Simulation summary

compound & space group & system & theory & result \\
\hline
Au3Sr2Ge & R-3m, rhombohedral & under biaxial strain of +1.5% in the (0001) plane & r2SCAN & volume per atom 23.1 Å³ per atom \\
TaS2 & R-3m & -0.8% biaxial strain in the (0001) plane & r²SCAN+D3(BJ) & lattice strain Δd/d0 of the (0001) planes 0.301 % \\